DFT results

DFT (r2SCAN) run on Cu2AlSe2S (No. 9) finished: density of states at the Fermi level = 0.53 per eV per atom
DFT (r2SCAN) run on MgMnAu6 (No. 12) finished: ħω_p = 5.83 eV, RMS Fermi velocity = 8.51 ×10⁵ m/s, bulk resistivity × electron mean free path = 13.1 ×10⁻¹⁶ Ω m², plasma frequency along the direction where it is lowest = 5.27 eV, maximum plasma energy ħω_p = 6.44 eV, ρλ product along the best axis = 10.8 ×10⁻¹⁶ Ω m²
DFT (r2SCAN) run on Sr2IrPt3As4 (No. 115) finished: N_4d(EF) of Sr in states/(eV·Sr atom) = 0.40, N_5d(EF) of Ir in states/(eV·Ir atom) = 1.42, N_5d(EF) of Pt in states/(eV·Pt atom) = 0.50, N_4s(EF) of As in states/(eV·As atom) = 0.076, N_4p(EF) of As in states/(eV·As atom) = 0.51
r2SCAN shifted to the HSE06 gap run on SmDyEr2N4 (No. 10) finished: refractive index extrapolated to infinite wavelength = 3.16, optical dielectric constant = 9.99, index of refraction at 589 nm = 2.88, Δn(λ → ∞) = 0.014, birefringence at 589 nm = 0.011, direct-transition absorption onset at α = 1 × 10⁴ cm⁻¹ = 1.09 eV
r2SCAN+rVV10 run on La6AsTe5 (No. 12) finished: N_5d(EF) of La in states/(eV·La atom) = 0.82, N_4f(EF) of La in states/(eV·La atom) = 0.16, N_4s(EF) of As in states/(eV·As atom) = 0.002, N_4p(EF) of As in states/(eV·As atom) = 0.051, N_5s(EF) of Te in states/(eV·Te atom) = 0.004, N_5p(EF) of Te in states/(eV·Te atom) = 0.064
DFT (r2SCAN) run on Ba3Ag4In7 (No. 12) finished: formation enthalpy = -0.39 eV per atom
DFT (r2SCAN) run on BaHg(SeO4)2 (No. 148) finished: average net Bader charge per Ba atom = 1.70 e, average net Bader charge per Hg atom = 1.28 e, average net Bader charge per Se atom = 2.91 e, average net Bader charge per O atom = -1.10 e
r2SCAN+rVV10 run on LaGaSb2 (P6/mmm) finished: CIELAB lightness L* = 77, colour parameter a* = -2, color parameter b* = 7, CIELAB chroma = 7
hybrid DFT (HSE06) run on Cu3Ni(OH)6Br2 (No. 166) finished: maximum absolute local magnetic moment on Ni (atomic-sphere integration) = 1.73 Bohr magnetons, maximum absolute local magnetic moment on Cu (atomic-sphere integration) = 0.77 Bohr magnetons
DFT (r2SCAN) run on Ca4PtAg3 (No. 6) finished: imaginary part of the interband dielectric function at 0.5 eV = 58, imaginary part of the interband dielectric function at 0.75 eV = 38, imaginary part of the interband dielectric function at 1 eV = 27, imaginary part of the interband dielectric function at 1.25 eV = 20, imaginary part of the interband dielectric function at 1.5 eV = 16, imaginary part of the interband dielectric function at 2 eV = 11
DFT (r2SCAN) run on BaThV2O8 (No. 164) finished: average net Bader charge per Ba atom = 1.69 e, average net Bader charge per Th atom = 2.86 e, average net Bader charge per V atom = 2.26 e, average net Bader charge per O atom = -1.13 e
r2SCAN+rVV10 shifted to the HSE06 gap run on K8Sb2Po (Immm) finished: refractive index extrapolated to infinite wavelength = 2.41, optical dielectric constant = 5.83, index of refraction at 589 nm = 2.88, Δn(λ → ∞) = 0.042, birefringence at 589 nm = 0.281, direct-transition absorption onset at α = 1 × 10⁴ cm⁻¹ = 1.22 eV